First-principles data

According to r2SCAN+rVV10, AgZnInTe₃ (Cc) (temperature: 300) has a lattice contribution to the thermal conductivity at 300 K, maximized over direction (Boltzmann equation, r2SCAN functional) of 2.34 W/m-K, a mean κ_lat at 300 K with no phonon–isotope scattering (r2SCAN phonon BTE) of 2.15 W/m-K, a fractional four-phonon contribution to the inverse lifetime of heat-carrying phonons at 300 K from Boltzmann transport theory at the r2SCAN level of 24.0 %, a phonon mean free path at 50% cumulative lattice thermal conductivity at 300 K (BTE, r2SCAN) of 109.9 nm, an aa component of the lattice thermal conductivity tensor at 300 K (BTE with r2SCAN force constants) of 2.30 W/m-K and a r2SCAN lattice thermal conductivity κL in the b direction at 300 K from the phonon Boltzmann equation of 2.04 W/m-K.
According to r2SCAN meta-GGA, TlBH₄(100) (F4̄3m) has a surface energy γ of 0.1 J m-2.
According to r2SCAN meta-GGA, YNiC (P4₂/mmc) has an E_form of -0.5 eV per atom.
At the r2SCAN+U, with HSE06's ε∞ level, ZnNi₉O₁₀ (P1̄) shows a highest Γ-point phonon frequency including LO–TO splitting of 591 cm^-1 and a highest principal index of refraction of 2.24.
At the r2SCAN meta-GGA level, W₂FeB₂(110) (Immm) shows a surface energy γ of 3.4 J m-2.
According to r2SCAN+U, with HSE06's ε∞, Al₃CrO₆ (R3) has a highest piezoelectric coupling k² for thickness-longitudinal vibration of 0.7 %, a g33,max of 16.7 mV m/N, a max. harvester FoM e31,f²/ε of 1.0 GPa and a highest piezoelectric coupling k² for thickness-shear vibration of 1.0 %.
According to r2SCANh, Ca₃Pb₂O₇ (Cmc2₁) has a static εr of 18.
According to r2SCAN meta-GGA, AgAuS (P2₁/m) has a bulk modulus of 32 GPa.
According to r2SCAN meta-GGA, LaIrCu(001) (Imma) has a workfunction of 3.0 eV.
At the Boltzmann equation in r2SCAN+rVV10 level, Hg₃BeS₄ (I4̄2m) shows a r2SCAN Boltzmann-equation mean phonon linewidth relative to frequency at 300 K of 8.10 %.
According to r2SCAN meta-GGA, V₂MoRu (Fm3̄m) has a lowest principal value of ρe-ph at 300 K from the r2SCAN functional of 15.26 μΩ·cm, a r2SCAN electrical resistivity anisotropy ratio (max/min) of 1.00, a phonon contribution to the resistivity at 77 K (Ziman formula, r2SCAN meta-GGA) of 1.45 μΩ·cm, a phonon-limited temperature coefficient of resistivity α (r2SCAN, 300 K) of 0.393 % per K, a Drude relaxation time at 300 K (r2SCAN) of 20.0 fs and a ħω_p (r²SCAN) of 4.01 eV.
At the r2SCAN+D4 level, Ge₅Se₆ (R3̄m) shows a density of 5.60 g cm⁻³, a decomposition energy (negative if stable) of 65 meV per atom and a D(EF) of 0.34 per eV per atom.